Relaxed structures from a DFT study of the aqueous cleavage of the Hf-N bond of HfF3-NHHf(OH)3 (a cluster model of the oxidised surface of a nitride of Hf) by OH⁻; 3 further explicit waters, hydrolysis

They can include metastable forms and fragments. Learned potentials proposed many of the starting structures.

The products' complex (3 F, 11 H, 2 Hf, 1 N and 7 O atoms, charge -1, singlet), relaxed in B3LYP-D4 in a continuum of water:
24
pbc="F F F"
O -1.381 1.313 -0.234
Hf -0.024 0.935 -1.73
O 1.815 0.639 -1.003
O -0.117 1.435 -3.679
N 0.464 3.287 -1.438
Hf 0.179 -2.155 2.017
F 1.677 -1.333 0.891
F -1.444 -2.681 3.107
F 0.99 -1.338 3.692
O -0.789 -0.052 1.933
O -0.856 -2.538 0.272
O 1.132 -3.923 2.262
O -0.634 -0.958 -1.946
H -1.67 2.201 0.018
H 1.886 -0.067 -0.325
H -0.011 2.306 -4.083
H 1.283 3.57 -1.984
H -0.301 3.904 -1.727
H -1.759 -2.886 0.274
H 0.672 3.522 -0.463
H -0.465 0.598 2.574
H 1.099 -4.67 1.649
H -1.023 0.462 1.095
H -0.722 -1.569 -1.172

The reactants' complex (3 F, 11 H, 2 Hf, 1 N and 7 O atoms, charge -1, singlet), relaxed in B3LYP-D4 in a continuum of water:
24
pbc="F F F"
O -1.729 -0.604 -0.807
Hf -1.346 0.799 0.938
O 0.038 1.884 -0.5
O -0.714 2.003 2.426
N 0.449 -0.613 1.065
Hf 2.004 -1.327 -0.468
F 1.78 -3.208 0.268
F 3.448 -0.995 0.922
F 3.375 -2.007 -1.799
O 2.173 0.654 -1.129
O 0.397 -1.608 -1.785
O -2.778 1.953 0.062
O -2.52 -0.31 2.142
H -2.316 -0.284 -1.508
H -0.36 2.289 -1.285
H -0.184 2.806 2.341
H 0.039 -1.474 1.448
H 0.991 -0.233 1.85
H -0.911 -1.033 -1.259
H 0.238 -2.466 -2.204
H 2.957 1.19 -0.944
H -2.841 2.181 -0.875
H -3.106 -1.037 1.895
H 0.916 1.438 -0.793
